First-principles data

[r²SCAN] (001)-oriented Ir2Os surface (space group Cmcm): surface energy = 2.61 J/m2
[GGA-PBEsol] Ir13Al12Si16 (space group Pm-3m): net magnetic moment = 0.00 μB/atom
[r²SCAN] (001)-oriented Zr3AlSi2Se3 surface (space group Pmmn) (remark: on (001), nearest to Se and Zr): barrier to splitting gaseous H2 in r2SCAN = 1.91 eV, transition-state energy for splitting H2 in r2SCAN = 1.91 eV, energy of H2's fragments side by side in r2SCAN = 1.66 eV
[r²SCAN] Pd16Sc6Si7 (space group Fm-3m): formation energy = -0.89 eV/atom
[r²SCAN] langasite (La3Ga5SiO14) (space group P3): density = 5.73 g/cm³, energy above competing phases = 1 meV/atom, cohesive energy = 5.87 eV/atom; vs observed: La3Ga5SiO14 (P321): density 5.75 g/cm³ (single crystal)
[r²SCAN] Hf10Ge6N (space group P-31m), treated as non-magnetic: density = 11.34 g/cm³, cohesive energy = 5.72 eV/atom, states at Fermi level = 0.592 per eV per atom
[r²SCAN] In2ScO2 (space group P-3m1): formation energy = -2.18 eV/atom
[HSE06] yavapaiite-type BaTiP2O8: calculated least direct gap = 4.49 eV
[r²SCAN] ScBC (space group P6_3/mmc): shear modulus = 225 GPa, Young's modulus = 510 GPa
[r²SCAN] MgRu8Ga23 (space group Cm): density = 7.19 g/cm³, energy above competing phases = 88 meV/atom, cohesive energy = 3.98 eV/atom, states at Fermi level = 0.26 per eV per atom
[r²SCAN] Hf2Sc2N (space group P4/mmm): calculated band gap = 0.00 eV
[r²SCAN] bismuth platinate (Bi2Pt2O7) (space group Fd-3m), (110) slab (remark: may be polar): surface energy = 1.00 J/m2
[r²SCAN] Au2TiHf2C2 (space group R-3m): formation energy = -0.79 eV/atom
[r²SCAN+rVV10] aluminum monotelluride (AlTe) (space group P2/m): formation energy = -0.39 eV/atom
[r²SCAN0] CdCa8Ba7O16 (space group Pmn2_1): calculated band gap = 4.03 eV
[r²SCAN+rVV10] GaCsTe2 (space group I4/mcm): density = 5.21 g/cm³, energy above competing phases = 34 meV/atom, cohesive energy = 3.07 eV/atom
[r²SCAN] (331)-oriented HfRu2Si surface (space group Fm-3m): surface energy = 2.71 J/m2
[r²SCAN] Tl2Si2O7 (space group P21/c): volume = 12.7 Å³/atom
[r²SCAN] Au2Ir2Cr3 (space group I4/mmm): shear modulus = 71 GPa, Young's modulus = 187 GPa
[DD-RSH-CAM with spin-orbit coupling] Sn3O4F4 (space group Pbcn): calculated band gap = 5.94 eV
[r²SCAN] (0001)-oriented Ru3Ta surface (space group P-6m2): adsorption energy of whole H2O in r2SCAN = -0.51 eV
[r²SCAN+rVV10] SnAl2CdAs4 (space group I-4): net magnetic moment = 0.00 μB/atom
[HSE06] Sc2GeO5 (space group C2/c): calculated least direct gap = 6.21 eV, density = 3.98 g/cm³, energy above competing phases = -18 meV/atom
[r²SCAN+D4] Bi2TeS2 (space group Pnma): volume = 28.5 Å³/atom